DFT results

Compound, Symmetry, System, Functional, Remark, Result
InCdTiCl6, P312, "(11-20) surface, 13.2 Å film", HSE06 hybrid DFT, -, ionization energy 6.67 eV
In6GaBi intermetallic, #123, "Hg(In) defect (next to 4 Ga and 8 In), 1 in 24", PET-MAD-S 1.6 (machine-learned potential), -, substitutional energy 0.04 eV
Sb2Se, #164, "Pb(Sb) defect (site 3 of 3), 1 in 24", vdW-DF-cx, -, calculated E_LUMO − E_HOMO 0.000 eV
mercury thallium chloride (HgTlCl), #129, "(100) face, 10.9 Å film", WC, -, ionization energy 4.89 eV
indium gallium phosphide (InGa6P7), #1, "In(i)^× defect, 28-atom cell, from the pure elements", r2SCAN+D4, doubtful, ΔE_f 4.72 eV
Mg4Pd3Au intermetallic, #166, "V(Mg)^× defect (14-fold site), 32-atom cell", GAM, -, density of states within about 0.4 eV of the Fermi energy 0.366 states/eV per atom
Pt3Au, Pm-3m, "Fe substituting for Au, 1 in 8", DFT (PBEsol), -, density of states within about 0.4 eV of the Fermi energy 1.021 states/eV per atom; spin polarization near E_F -6.73 %; total magnetic moment per cell 4.742 μB; largest atomic spin magnetic moment 3.250 μB
Zr2WCr3, R-3m, -, PET-OMat-S (machine-learned potential), -, bulk elastic modulus 172 GPa
AgAuSn intermetallic, #216, -, DFT (PBEsol), -, atomic volume 21.8 Å³ per atom
ordered Ir2Te2.25S0.75, #1, -, r2SCAN meta-GGA, -, excess enthalpy over a mechanical mixture of Pbcn Ir2S3 and Pbcn Ir2Te3 93.20 meV/atom
barium scandium phosphide (Ba2ScP2), #15, "N(i)^× defect, 30-atom cell, from the pure elements", DFT (PBEsol), -, ΔE_f -1.07 eV
BaCa2MgSi2O8, #147, "Ga(Si) defect, 1 in 6", r2SCAN meta-GGA, -, "lattice parameter a 5.447 Å; lattice constant c 6.856 Å; doped-site bond distance d_avg, averaged over the 4 nearest neighbours 1.819 Å; volume change per atom 1.633 %"
CuTe2Se2, C2/c, -, r2SCAN meta-GGA, -, density of states within about 0.2 eV of the Fermi energy 0.377 states/eV per atom
Y5IrZn4 intermetallic, #123, -, r2SCAN meta-GGA, -, formation energy per atom -0.51 eV per atom
titanium palladium nickel silicide (Ti5Pd2NiSi8), #6, -, DFT (PBEsol), -, density of states within about 0.4 eV of the Fermi energy 0.464 states/eV per atom
MgNi2In4, R-3m, -, DFT (PBEsol), -, frequency of the lowest Γ-point optical mode (negative values denote imaginary frequencies) 63.34 cm⁻¹
yttrium niobium vanadium selenide (Y2NbVSe8), #82, -, DFT-LDA, -, formation energy per atom -0.94 eV per atom
Zn2SiGeP4, I-4, -, DFT-LDA, -, bulk elastic modulus 93 GPa
SrEu3Mg4Bi8 intermetallic, #38, -, HSE06 hybrid DFT, -, total magnetic moment per atom 1.31 μ_B/atom
cubic BaNbO3, -, "Ti(Nb) defect, 25% Ti", r2SCAN meta-GGA, -, "lattice parameter a 4.076 Å; doped-site bond distance d_avg, averaged over the 6 nearest neighbours 2.034 Å; volume change per atom -1.769 %"
Ag2SbF8, C2/m, -, r2SCAN+D3(BJ), doubtful: it includes the strain energy of another functional's geometry, formation energy per atom -1.95 eV per atom
Sc4RhPd2In intermetallic, #166, "Li(Pd) defect, 1 in 8", r2SCAN+SOC, -, substitutional energy 1.51 eV
VMo2 intermetallic, #139, -, r2SCAN+SOC, -, calculated E_g 0.00 eV
LaYAgCu intermetallic, #216, "(110) face, 7.6 Å film", HSE06 hybrid DFT, -, density of states within about 0.2 eV of the Fermi energy 0.803 states/eV per atom